Computed values

AlSnBrCl4 (C2/m) / r²SCAN+rVV10 / in-plane effective electron mass m*e,∥: 0.55 m0 / density-of-states mass of conduction electrons: 4.4 m0 / conduction-band effective DOS at room temperature: 2.3e+20 per cm³ / energy distance from the lowest conduction band to the next: 0.07 eV / effective mass (holes): 1.3 m0 / in-plane hole effective mass: 1.0 m0
RbNa2PbF8 (P2/m) / HSE06 hybrid DFT / calculated bandgap energy: 4.51 eV
YAgZnAl (F-43m) / r2SCAN meta-GGA / bulk elastic modulus: 88 GPa
Ta6NbIr (Cmmm) / r2SCAN meta-GGA / tantalum 5d density of states at the Fermi energy per eV per tantalum atom: 0.85 / niobium 4d density of states at the Fermi energy per eV per niobium atom: 1.11 / iridium 5d density of states at the Fermi energy per eV per iridium atom: 0.33